- BaLa2BeO5 in P21/c, neutral lanthanum vacancy: DFT-r2SCAN change in net spin moment caused by a single vacancy 0.00 μB
- Ag2CuTaTe4 in P-42m: DFT-r2SCAN density 6.52 g/cc, energy above the convex hull of competing phases -6 meV per atom, cohesive energy E_c 3.62 eV/atom
- Zr2Sb in I4/mmm, (112) surface, slab: large: DFT-r2SCAN fluorine adsorption energy calculated with the r²SCAN functional -2.914 eV
- Mg2NiIrO6 in R3: DFT-r2SCAN E_f -1.7 eV/atom
- SmNiSi3 in Cmmm, (010) surface: DFT-r2SCAN (remark: on the Ni side of (010), C next to Ni, H to Ni and Si) E_ads(dissociated CH4, adjacent fragments, r2SCAN) 0.97 eV
- Mn3CoP4 in Pm: DFT-r2SCAN theoretical band gap 0.0 eV
- hcp hafnium metal in P63/mmc, palladium dissolved at low concentration: DFT-r2SCAN enthalpy of solution of Pd substituting for Hf -0.40 eV, ΔH_sol(Pd on Hf site) at saturation 1.14 eV, volume change per Pd atom substituting for Hf -9.5 Å³
- HoTcAl in Imma: DFT-r2SCAN average energy of a set of vacancies 2.21 eV
- MgGeAs2 (magnesium germanium diarsenide) in I-42d: DFT-r2SCAN hydrogenic donor ionization energy E_D 10.0 meV, donor Bohr radius 59.4 Å, static relative permittivity ε_r screening a point charge 12.1
- HgCdPI in Pmma: r2SCAN+rVV10 magnetization M 0.0 μB/atom
- LaHf4N6 in Cmcm: DFT-r2SCAN density 10.96 g/cc, energy above the convex hull of competing phases -22 meV per atom, cohesive energy E_c 7.20 eV/atom, N(E_F) 0.10 per eV per atom
- BaAlF5 in P212121: DFT-HSE06 theoretical direct band gap 10.01 eV